crystal & system & theory & remark & cobalt 2p3/2 electron binding energy below the Fermi level after calibration against a single experimental peak [eV] \\
\hline
uncovered (111) face of CoSi$_2$ with a terminal silicon–cobalt–silicon trilayer & surface Co atom (bonded to 7 Si, and to Al of the adsorbate; 0.6 Å below the adsorbate-free surface's top heavy atom; one of 3 alike) beside reacted AlMe3 (split into CH3Al (on Co and Si) and 2 × CH3 (on Si)), coverage 0.91 per nm² & PBEsol ΔSCF on r²SCAN+rVV10 geometries & its lab check passed, but had no case like this; its calibration, in a metal, may not carry over; other products may be lower & 778.28 \\
pristine Co(0001) & surface Co atom (bonded to 2 H and 9 Co; 0.1 Å above the adsorbate-free surface's top heavy atom) beside reacted Si2H6 (split into H4Si2 (on Co) and 2 × H (on Co)), coverage 1.19 per nm² & r²SCAN ΔSCF on r²SCAN+rVV10 geometries & its lab check passed, but had no case like this; its calibration, in a metal, may not carry over; other products may be lower; about the mean of a spin-split line & 778.43 \\